DFT results

Within hybrid DFT (HSE06), an N dangling bond (backed by two Si) with added F near the interface of nitrided SiO2 on Si(001) (2.0 Å into the amorphous SiO2 from interface 2) (remark: one site in one model; the site was built around H, so may be tight; a lower structure may be missing; not checked against measurements) is found to have an E_bind of F (isolated-atom reference, positive = stable against loss of the atom), same charge 0 with and without the atom of 2.65 eV, a binding energy E_b with respect to a free F atom (E_F at the Si VBM, E_b > 0 if bound) of 2.42 eV, a fluorine binding energy referenced to the free atom for a Fermi level in the middle of the silicon band gap (positive when bound) of 1.85 eV and an energy required to remove F as a free atom with E_F at the bottom of the Si conduction band of 1.29 eV.

Within DFT (r2SCAN), an In atom (neighbours O at 2.03, 2.09, 2.13 and 2.19 Å; nearest metal In at 3.05 Å; 2.3 Å from the defect) at an O vacancy (charge +1; the missing O was bonded to 2 In and 2 Zn; nearest metals Zn at 2.0 Å, In at 2.1 Å, In at 2.3 Å, Zn at 2.4 Å and In at 3.2 Å) in a-InGaZnO (In:Ga:Zn = 1:1:2) (remark: a learned potential made the glass; this form is never the stable one in HSE06) is found to have a site-projected s spin magnetisation (PAW sphere) of 0.015 electrons, an α minus β p-electron population in the atom's PAW sphere of 0.007 electrons and a local d spin magnetization in the PAW sphere of 0.004 electrons.

Within r2SCAN-D4//ωB97X-D3(BJ), the gas-phase ion-pair formation e⁻ + SnMe3(NCO) → SnMe2(NCO)⁺ + CH3⁻ + e⁻ (remark: not checked against measurements) is found to have a thermochemical onset at 0 K of 9.81 eV.

The reaction Br* + H* → HBr(g) (recombinative desorption) at neighbouring atoms of two dimers in one row (Si-Br and Ge-H) on H-terminated Si(001)-(2×1) except at the reaction site (surface supercell of 2.36 nm²) was studied in HSE06-D3(BJ)//r2SCAN+rVV10 (remark: not checked against measurements), where its ΔE to the non-interacting products (reaction energy) equals 3.00 eV.